Within r2SCAN ΔSCF on r2SCAN+rVV10 geometries, a surface Zn atom (bonded to 4 O; 1.3 Å below the adsorbate-free surface's top heavy atom; Zn-O 1.93 to 2.02 Å) beside reacted SiH4 (split into SiH3 (on O) and H (on Zn)) on hydroxylated wurtzite ZnO(0001) (5.6 bridging OH/nm²) (coverage 0.92 per nm²) (remark: its lab check passed, but had no case like this; the slab has an unscreened polarization field; other products may be lower) is found to have a final-state (screening) contribution to the Zn 2p3/2 binding energy shift from the substrate line of 0.19 eV.